Simulation summary

[DFT-r2SCAN] Sc₂CO (R-3m, rhombohedral), (10-14) face (remark: on (10−14), with the saddle 0.33 eV below the gas): DFT-r2SCAN reaction barrier for NH₃ dissociation starting from the free molecule and clean surface = 0.00 eV